DFT results

PBEsol predicts that Y2AlSi3 (space group P6/mmm) has a density of 4.20 g/cm³ and a states at Fermi level of 0.58 per eV per atom.
r2SCAN predicts that Cs2MgBr4 (space group Pnma) has a density of 3.59 g/cm³, an energy above competing phases of 6 meV/atom and a cohesive energy of 3.13 eV/atom.
r2SCAN gives TaSe4 (space group Cccm) a density of 6.21 g/cm³, an energy above competing phases of 65 meV/atom, a cohesive energy of 4.15 eV/atom and a states at Fermi level of 0.32 per eV per atom.
In the lab, PbMoO4 (I41/a) shows a density of 6.95 g/cm³ (tetragonal 4/m, single crystal). r2SCAN+rVV10 gives wulfenite (PbMoO4) (space group I41/a) a density of 6.92 g/cm³, an energy above competing phases of -95 meV/atom and a cohesive energy of 5.42 eV/atom.
r2SCAN+rVV10 predicts that Si2N2IBr (space group Pc) has a density of 4.01 g/cm³, an energy above competing phases of 38 meV/atom and a cohesive energy of 4.71 eV/atom.
r2SCAN predicts that tetragonal Na3Sm2Tl4 (space group #139) has a density of 7.84 g/cm³, an energy above competing phases of 34 meV/atom and a states at Fermi level of 0.48 per eV per atom.
r2SCAN+U predicts that monoclinic Li3CoF5 (space group #4) has a density of 3.49 g/cm³.
LDA gives MgAlSb (space group I4/mmm) a density of 4.45 g/cm³ and a states at Fermi level of 0.38 per eV per atom.
r2SCAN gives orthorhombic UCoNi2B2 (space group #65) a density of 10.98 g/cm³, a cohesive energy of 5.65 eV/atom and a states at Fermi level of 0.712 per eV per atom.
r2SCAN gives triclinic LiBeBO3 (space group #2) a density of 2.46 g/cm³, an energy above competing phases of 10 meV/atom and a cohesive energy of 6.04 eV/atom.
r2SCAN+rVV10 predicts that rhombohedral RaTl2Bi2Se2 (space group #166) has a density of 8.19 g/cm³, an energy above competing phases of 27 meV/atom, a cohesive energy of 3.21 eV/atom and a states at Fermi level of 0.01 per eV per atom.
rev-vdW-DF2 gives TlAsS4 (space group Pnc2) a density of 4.94 g/cm³ and an energy above competing phases of 107 meV/atom.
r2SCAN predicts that hexagonal LiMg2Au (space group #194) has a density of 5.52 g/cm³, an energy above competing phases of 95 meV/atom, a cohesive energy of 2.50 eV/atom and a states at Fermi level of 0.49 per eV per atom.
When LiBi (tetragonal, P4/mmm) is measured, the density is 7.43 g/cm³ (X-ray). r2SCAN predicts that hexagonal LiBi (space group #187) has a density of 7.37 g/cm³, a cohesive energy of 2.27 eV/atom and a states at Fermi level of 0.328 per eV per atom.
r2SCAN+rVV10 gives orthorhombic Na5Bi4 (space group #71) a density of 6.33 g/cm³, an energy above competing phases of 22 meV/atom, a cohesive energy of 2.15 eV/atom and a states at Fermi level of 0.27 per eV per atom.
Experiment gives Bi2O3 (P-421c) a density of 9.14 g/cm³ (β, tetragonal). Experiment gives Bi2O3 (P21/c) a cohesive energy of 1735.6 kJ/mol (298 K, enthalpy of atomisation at 298.15 K). r2SCAN+rVV10 gives β-bismuth(III) oxide a density of 9.25 g/cm³, an energy above competing phases of 13 meV/atom and a cohesive energy of 4.06 eV/atom.
r2SCAN predicts that NiAs-type TiSb (space group P63/mmc) has a density of 6.39 g/cm³, an energy above competing phases of -53 meV/atom, a cohesive energy of 4.18 eV/atom and a states at Fermi level of 0.83 per eV per atom.
Measurements on NaSbO3 (R-3) find a density of 4.82 g/cm³ (brizziite, specific gravity). r2SCAN gives brizziite (sodium antimonate) a density of 4.94 g/cm³, an energy above competing phases of -86 meV/atom and a cohesive energy of 4.22 eV/atom.
When BaCl2 (Pnma) is measured, the density is 3.86 g/cm³ (anhydrous) and the cohesive energy is 1282 kJ/mol (298 K, standard enthalpy of atomisation). r2SCAN predicts that Fe2P-type barium chloride has a density of 3.92 g/cm³, an energy above competing phases of 7 meV/atom and a cohesive energy of 4.49 eV/atom.
r2SCAN+rVV10 predicts that monoclinic WMoO6 (space group #4) has a density of 6.15 g/cm³, an energy above competing phases of 0 meV/atom and a cohesive energy of 6.15 eV/atom.
r2SCAN+rVV10 predicts that RbAsSe2 (space group P-1) has a density of 4.05 g/cm³, an energy above competing phases of 27 meV/atom and a cohesive energy of 3.01 eV/atom.
As measured, SbOCl (P21/c) has a density of 4.36 g/cm³ (single crystal, X-ray density from cell, X-ray diffraction). r2SCAN+D4 gives orthorhombic antimonyl chloride (SbOCl) (space group #62) a density of 4.10 g/cm³.
r2SCAN gives hexagonal Re3Tc (space group #194) a density of 18.70 g/cm³, an energy above competing phases of 3 meV/atom, a cohesive energy of 7.22 eV/atom and a states at Fermi level of 0.78 per eV per atom.
r2SCAN+D4 gives triclinic HfTe4Cl6 (space group #2) a density of 4.35 g/cm³ and an energy above competing phases of -1 meV/atom.
r2SCAN+rVV10 predicts that trigonal NaCaScBr6 (space group #149) has a density of 3.57 g/cm³, an energy above competing phases of 5 meV/atom and a cohesive energy of 3.86 eV/atom.
r2SCAN gives hexagonal ThOs3Si2 (space group #191) a density of 14.29 g/cm³, an energy above competing phases of 152 meV/atom, a cohesive energy of 7.14 eV/atom and a states at Fermi level of 0.79 per eV per atom.
r2SCAN gives NaLi2As (space group I-4m2) a density of 2.78 g/cm³, an energy above competing phases of 53 meV/atom and a cohesive energy of 2.46 eV/atom.
r2SCAN+rVV10 gives LiTe7 (space group Pm-3m) a density of 6.16 g/cm³, a cohesive energy of 2.57 eV/atom and a states at Fermi level of 0.399 per eV per atom.
r2SCAN+rVV10 gives orthorhombic Ti2Mo3Si3 (space group #63) a density of 6.59 g/cm³, an energy above competing phases of 73 meV/atom, a cohesive energy of 5.86 eV/atom and a states at Fermi level of 0.69 per eV per atom.
r2SCAN predicts that AlSbO4 (space group I41md) has a density of 5.76 g/cm³, an energy above competing phases of -110 meV/atom and a cohesive energy of 5.23 eV/atom.
r2SCAN predicts that tetragonal Ca3Y5Al4 (space group #123) has a density of 3.24 g/cm³, an energy above competing phases of 55 meV/atom, a cohesive energy of 3.71 eV/atom and a states at Fermi level of 0.62 per eV per atom.
r2SCAN gives half-Heusler TiFeSb a density of 6.94 g/cm³, an energy above competing phases of 22 meV/atom, a cohesive energy of 4.32 eV/atom and a states at Fermi level of 0.40 per eV per atom.